Calculated properties

DFT-HSE06 predicts that HgPbF6 [R-3] (remark: doubtful: it relaxed to a cell whose proportions differ from the given one's by over 8%) has a lowest zone-centre optic mode frequency (negative when imaginary) of 65.67 cm-1.

DFT-PBEsol predicts that tetragonal SnTi2CGe2 [#119] (in the SnSi2CGe2 lattice) has a lowest zone-centre optic mode frequency (negative when imaginary) of -30.84 cm-1.

DFT-r2SCAN predicts that tetragonal Ti2FeIr2CuGa2 [#115] has a lowest zone-centre optic mode frequency (negative when imaginary) of 93.33 cm-1.

DFT-PBEsol predicts that rhombohedral ordered Cd0.4Zn0.6S0.2Se0.8 [#160] (under biaxial strain of -4.5% in the (11-20) plane, other dimensions fixed) has a lowest zone-centre optic mode frequency (negative when imaginary) of 18.53 cm-1.